DFT results

Formula	Symmetry	Case	Method	Remark	Result
diamond cubic Si	Fd-3m	interstitial vanadium (V, which isn't a vacancy), with the pure elements as reservoirs	r2SCAN with HSE06 band edges	a lower state may be missing	defect formation enthalpy with the Fermi energy at midgap 1.55 eV; defect charge state q (EF at midgap) 1 e
m-hafnia	-	defect pair of a sulfur atom occupying an oxygen lattice site and an indium atom occupying a hafnium lattice site, charge +3, at a 4-fold site of O, C1 symmetry	HSE06 at r2SCAN's lattice	-	average S–O bond length over 2 bonds to the defect S 1.593 angstrom
rutile TiO2 supercell (8 formula units) containing 1 oxygen vacancy and 2 Al substituting for Ti	-	lowest arrangement found, (101) film strained 50% of the way to the lattice of SnO2, space group P1, the ideal rutile cell's axes, single domain at 0 K and fixed strain	LDA	the same calculation in r2SCAN+rVV10 missed its lab check; the cell is polar, so this may be a frozen ferroelectric's response; undoped rutile TiO2 comes out much too soft	cross-plane relative permittivity εr from the D–E chord between ±1 MV/cm 64.6; change in out-of-plane polarization from 0 to 1 MV/cm, for the stiffer sign of the field 5.53 μC/cm2; out-of-plane energy storage density at 1 MV/cm (stiffer polarity) 2.71 J/cm³
bare non-crystalline InGaZnO4	-	N atom (in C10H30N5Ta; bonded to 2 C and Ta; one of 3 alike) of reacted Ta(NMe2)5 (split into C8H24N4Ta (on Ga and O) and C2H6N (on Ga)), coverage 0.86 per nm²	r2SCAN on r2SCAN+rVV10 geometries	one small patch, and a learned potential made the glass; other products may be lower	ground-state Bader charge of N -1.26 e; Q_Bader of N (final state, incl. core-hole charge) -1.19 e; gain in QTAIM electron population of the adsorbate due to the core hole (exaggerates the charge transfer) 0.18; spread of initial-state N 1s binding-energy shifts over like sites (maximum minus minimum) 0.25 eV
bare (0001) face of ruthenium	-	reaction Hf(NMe2)4 → C8H23HfN4* + H* (by C-H scission; Hf(NMe2)4 = tetrakis(dimethylamido)hafnium) at a full inhibitor layer of isopropanol (bound by iPrOH → C3H7O* + ½ H2; 3.8 per nm²), 1.57 nm² cell, gas at 10 Pa	transition-state theory on r2SCAN+rVV10	not checked against measurements; an unconfirmed saddle; assumes that the H is carried off; the inhibitors move aside, over an unknown barrier; with estimated vibrations	log10(net TOF / s⁻¹) at 150 °C, without competing reactions -11.1; log10(net TOF / s⁻¹) at 250 °C, without competing reactions -10.2; log10(net TOF / s⁻¹) at 350 °C, without competing reactions -9.6
dried amorphous SiO2 with strained, exposed Si sites, 1.4 free OH/nm² and adsorbed AsH3	-	coverage 0.69 per nm², intact	r2SCAN+rVV10	this method missed its lab check; one small patch, and a learned potential made the glass; the surface is metastable, as it has a lower form	adsorption energy, defined as E(adsorbate/surface) − E(surface) − E(free adsorbate) -0.39 eV
the reaction Mo(C6H6)(CO)3* → Mo(C6H6)(CO)2* + CO* on Mo(110) precovered with 11.4 O per nm²	-	1.75 nm² cell	harmonic transition-state theory on RPBE//rev-vdW-DF2	the layer rearranges into a higher form than its reference, and a lower one may exist; the layer has a lower arrangement that the search missed	log10 of the reverse reaction rate per site in s⁻¹ at unit coverages and 300 °C 1.4
β-Si3N4(0001) surface with OH and NH densities of 6.0 and 6.0 nm⁻², respectively	-	reaction O-H* + SiMe2(NMe2)2 → O-SiMe2(NMe2)* + HNMe2 (SiMe2(NMe2)2 = bis(dimethylamino)dimethylsilane), 1.50 nm² cell	ωB97M-V//r2SCAN+rVV10	not checked against measurements; the slab has a lower form	reaction energy from the separated reactants to the adsorbed products -1.96 eV; ΔE_rxn (separated reactants → separated products) -1.18 eV; energy required to desorb the gaseous product 0.78 eV
amorphous Al2O3 surface with an OH density of 7.2 nm⁻²	-	MoO2Cl2 adsorbed on a full inhibitor layer of 1,2-ethanedithiol (bound by ethanedithiol + OH* → C2H5S2* + H2O; 2.7 per nm²), 1.11 nm² cell, gas at 10 Pa	transition-state theory on optB88-vdW//r2SCAN+rVV10	not checked against measurements; one patch of a glass that a learned potential made; the slab has a lower form; with estimated vibrations	common logarithm of the fraction of sites occupied by the intact molecule at equilibrium at 400 °C, disregarding reactions -6.8